Simulation summary

Calculations on an O atom (bonded to 2 Ga and 1 Zn; 2.99 Å from the defect) at an O vacancy holding one H (charge +1; as H on metal; the missing O was bonded to 1 Ga and 3 Zn; nearest metals Ga at 1.8 Å, Zn at 2.3 Å, Zn at 2.4 Å, Zn at 2.5 Å and Zn at 3.6 Å) in amorphous Ga-Zn oxide (Ga:Zn = 1:2) with r2SCAN (remark: such values missed their lab check; a learned potential made the glass) yield a ¹⁷O quadrupole coupling constant (C_Q) of 5.90 MHz and a η (EFG) of 0.37.